PBEsol run on monoclinic Be₂Ge₂P₃Sb in No. 5 (remark: doubtful: the gap is so narrow that the bands may be inverted) finished: hole effective mass mh* harmonically averaged over directions = 0.195 m_e
MACE-MPA-0 (machine-learned potential) run on rhombohedral In₂Zr₂N in No. 166 finished: volume = 19.4 Å3/atom
r2SCAN+SOC run on orthorhombic BeSr₂As₂ in No. 36 finished: formation energy per atom = -1.08 eV/atom
vdW-DF-C09 run on cubic AlCuNiTi in No. 216, (001) plane strained biaxially by -0.5% finished: volume = 12.8 Å3/atom
r2SCAN run on monoclinic Cs₆H₄IBr in No. 12 finished: calculated direct band gap = 3.128 eV
r2SCAN+rVV10 run on Sn2SSe3 in P-1 finished: lattice parameter along the a axis = 6.658 Å, unit-cell parameter b = 7.565 Å, cell parameter along the c axis = 7.566 Å, mass density = 5.398 g/cm3, mean nearest-neighbour distance = 2.647 Å
r2SCAN+D3(BJ)-ATM run on rhombohedral TlScK₂I₆ in No. 146 finished: electron effective mass m* = 1.30 m_e
PET-MAD-S 1.6 (machine-learned potential) run on orthorhombic Ir₂MoZr₃ in No. 65, keeping the Ti₃MoIr₂ lattice (remark: without LO-TO splitting) finished: maximum zone-center phonon frequency (no LO-TO splitting) = 297 cm⁻¹
GW (G0W0@HSE06) run on CsB2NbO6 in R-3m finished: calculated direct band gap = 4.663 eV
r2SCAN run on Hf3TiRh4Bi4 in P-43m finished: volume = 21.3 Å3/atom
MACE-MPA-0 (machine-learned potential) run on V2TaSn in Cmcm (remark: without LO-TO splitting) finished: maximum zone-center phonon frequency (no LO-TO splitting) = 245 cm⁻¹
PBEsol run on trigonal Ga₃NPSb in No. 156, +2.25% shear, axes [0001] and [112̄0] finished: density of states within about 0.2 eV of the Fermi energy = 0.180 states/eV per atom, total energy per atom referenced to zero strain = 0.898 meV atom⁻¹, stress in shear = 0.656 GPa
PBEsol run on rhombohedral HfLa₂CaO₆ in No. 146 finished: lattice parameter along the a axis = 5.881 Å, cell parameter along the c axis = 14.63 Å, mass density = 6.736 g/cm3, mean nearest-neighbour distance = 2.162 Å
PET-OMat-S (machine-learned potential) run on CrHfAs2 in P-3m1 finished: volume = 18.5 Å3/atom
r2SCAN run on half-Heusler PtHfGe, uniaxially strained by +3.6% along [001] finished: mass density = 12.70 g/cm3, mean nearest-neighbour distance = 2.668 Å, shortest bond length from Pt to its first coordination sphere = 2.668 Å, distance from platinum to the furthest atom in its first coordination sphere = 2.668 Å, mean transverse strain ε_trans = -1.280 %
PBEsol run on gamma-Sr₂GeSe₄, -2.25% (001) biaxial strain, out-of-plane dimension fixed finished: frequency of the lowest Γ-point optical mode (negative values denote imaginary frequencies) = 39.26 cm⁻¹, ε∞ (isotropic average) = 6.785, n∞ (orientational average) = 2.605
BLYP run on Ag3AsSe4 in P-43m, -2.4% biaxial strain in the (111) plane, other dimensions held finished: total energy per atom referenced to zero strain = 8.325 meV atom⁻¹, mean in-plane stress σ∥ (positive = tensile) = -2.158 GPa
r2SCAN run on orthorhombic Co₂Mo in No. 63, at a pressure of 5 GPa finished: frequency of the lowest Γ-point optical mode (negative values denote imaginary frequencies) = 126.8 cm⁻¹
PET-OMat-S (machine-learned potential) run on tetragonal Ga₂Zn₄Eu₅Ca in No. 139 finished: volume = 26.2 Å3/atom
PBEsol run on Be3Zn2SeTe4 in R3m, -2.25% uniaxial strain along [11-20], other dimensions held (remark: doubtful) finished: ε∞ (isotropic average) = 7.863, n∞ (orientational average) = 2.804
HSE06+D3(BJ) run on trigonal InGeAsS in No. 156 (remark: doubtful) finished: electron effective mass m* = 0.13 m_e
PBEsol+SOC run on orthorhombic LiSr₂Si in No. 38, keeping the Sr₂CuSi lattice finished: density of states within about 0.2 eV of the Fermi energy = 0.706 states/eV per atom, ⟨vF⟩ = 2.591 10⁵ m/s
HISS run on trigonal SnHgSe in No. 156 finished: volume = 29.1 Å3/atom
HSE06 run on orthorhombic SnTiAl₄O₁₀ in No. 38 (remark: without LO-TO splitting) finished: maximum zone-center phonon frequency (no LO-TO splitting) = 892 cm⁻¹
PBEsol run on monoclinic CdZn₂Mg₂S₅ in No. 8 finished: hole effective mass mh* harmonically averaged over directions = 0.665 m_e, G_VRH = 22.94 GPa, Young's modulus E in the Hill approximation = 61.63 GPa, max. Γ phonon freq. (computed cell) = 362.6 cm⁻¹, enthalpy of mixing ΔH_mix from the Imm2 end members Mg₂Zn₃S₅ and Mg₂Cd₃S₅ = 3.721 meV atom⁻¹, ν_VRH = 0.343
r2SCAN run on BaHfSiO5 in C2/c finished: frequency of the lowest Γ-point optical mode (negative values denote imaginary frequencies) = 32.56 cm⁻¹, ε∞ (isotropic average) = 3.458, n∞ (orientational average) = 1.859
PET-MAD-S 1.6 (machine-learned potential) run on tetragonal SnRh₂Ti in No. 139 finished: G_VRH = 67.83 GPa, Young's modulus E in the Hill approximation = 180.1 GPa, c11 = 233.0 GPa, c12 = 146.8 GPa, c13 = 131.8 GPa, c33 = 281.4 GPa
LDA run on Mg4GeSiO8 in P3m1 finished: formation energy per atom = -2.99 eV/atom
LDA run on InGaAl2Sb4 in P-4m2 finished: electron effective mass m* = 0.03 m_e
r2SCAN run on orthorhombic Ga₂O₃ in No. 60, uniaxially strained by +1% along [001] finished: frequency of the lowest Γ-point optical mode (negative values denote imaginary frequencies) = 138.6 cm⁻¹
LDA run on Ta3W2V in P4/mmm finished: volume = 15.8 Å3/atom
HSE06 run on RbCsMgBrCl3 in I4mm, +1% biaxial strain in the (001) plane finished: frequency of the lowest Γ-point optical mode (negative values denote imaginary frequencies) = 45.41 cm⁻¹